Computed values

With MACE-MPA-0 (machine-learned potential), we obtain for GaTlPAs (space group Pmm2, orthorhombic) (-1.5% biaxial strain in the (001) plane) (remark: without LO-TO splitting) a highest zone-center phonon of 293 cm⁻¹.
Calculations on SnSiC$_2$ (space group P6$_3$mc, hexagonal) with DFT (PBEsol) (remark: without LO-TO splitting) yield a highest zone-center phonon of 885 cm⁻¹.
With PET-MAD-S 1.6 (machine-learned potential), we obtain for TiVMoSi6 (space group P2) (remark: without LO-TO splitting) a highest zone-center phonon of 424 cm⁻¹.
Calculations on Al$_2$NiCo (space group P4/mmm, tetragonal) with DFT (PBE) (remark: without LO-TO splitting) yield a highest zone-center phonon of 368 cm⁻¹.